Calculated properties

[r2SCAN+U] CrInO4(112) surface in Cmcm, terminated by O over O, O, O and Cr: height of occupied surface states above the valence-band maximum (VBM) = 0.11 eV, mean in-plane tensile surface stress = 1.4 N/m
[DFT-HSE06] monoclinic HfO2 in P21/c, tin–strontium defect pair (Sn(Hf)–Sr(Hf)) (remark: some electrons of Sn_Hf–Sr_Hf(-4) may be the host's own): metastable ε(3−/4−) − Ev = 4.60 eV, metastable Ec − ε(3−/4−) = 1.08 eV
[DFT-r2SCAN] orthorhombic NiSi, F(i) migration: migration energy along [0 1 0] = 0.66 eV, upper bound on the 3D migration barrier = 0.82 eV
[r2SCAN+rVV10 with HSE06 band edges] pyrite-type MgTe2, selenium replacing tellurium: ZPL energy for hole capture by the -1 charge state = 1.53 eV, Franck–Condon shift for hole capture at charge -1 = 0.62 eV, mean phonon energy of the q → q + 1 hole-capture transition with q = -1 = 16 meV, Huang–Rhys factor (lower bound) for hole capture in the -1 charge state = 38.0, classical barrier height Eb for nonradiative h⁺ capture at q = -1 = 0.33 eV, luminescence peak if a centre of charge -1 captures a hole radiatively = 0.91 eV